Computed values

unsupported 5-cation-layer ZrO<sub>2</sub> (211) slab cleaved from the antipolar Pbca phase, Miller indices referred to a 10.1 × 5.3 × 5.1 Å cell, 4 H<sub>2</sub>O adsorbed per 91 Å² surface cell on each side / one-shot HSE06 on r2SCAN+rVV10 orbitals and geometries (remark: this method missed its lab check; sensitive to the arrangement of H; the k-mesh can miss a band edge) / E<sub>vac</sub> − E<sub>VBM</sub>(bulk) averaged over both surfaces: 7.17 eV
a free-standing (001) film of 6 cation layers cut from tetragonal (P42/nmc) HfO2, indexed on a 3.6 × 3.6 × 5.2 Å cell, with 1 × (O replaced by 2 F) on each face per 25 Å² cell / r2SCAN+rVV10 (remark: not checked against measurements; the film left that phase as it relaxed, and what it became depends on the search; the k-mesh can miss a band edge) / ionisation energy (mean of both faces): 8.27 eV / electron affinity χ (two-surface average): 3.29 eV / calculated E<sub>g</sub> (counting any surface states): 4.97 eV
a free-standing (001) film of 6 cation layers cut from polar orthorhombic (Pca21) Hf0.5Zr0.5O2, polar axis c, Hf and Zr in alternate planes, at -3% biaxial strain, with 1 × (OH⁻ added on the positive face and H⁺ added on the negative face) per 25 Å² cell / one-shot HSE06 on r2SCAN+rVV10 orbitals and geometries (remark: not checked against measurements; sensitive to the arrangement of H; the k-mesh can miss a band edge) / surface ionization energy at the positive end of the polarization: 6.80 eV / ionization potential (IP) of the negative polar face: 7.43 eV / electron affinity (positive polarization face): 2.34 eV / electron affinity χ of the negatively poled surface: 2.97 eV / calculated E<sub>g</sub> (counting any surface states): 4.46 eV